Simulation summary

At the WC level, Cd2Hg4Se3S3 (space group P1) (remark: doubtful: it includes the strain energy of another functional's geometry) shows a heat of formation of -0.4 eV/atom. According to DFT (PBEsol), lanthanum fluoride (space group P6₃/mmc, no. 194) has a heat of formation of -4.2 eV/atom. As measured, LaF3 (P-3c1) has a formation enthalpy of -1732 kJ/mol. According to mBEEF, CdSiCl₆ (space group R3̄, no. 148) has a heat of formation of -1.1 eV/atom. At the PBEsol+D3(BJ) level, YPdSb₂ (space group P4/nmm, no. 129) shows a heat of formation of -0.9 eV/atom.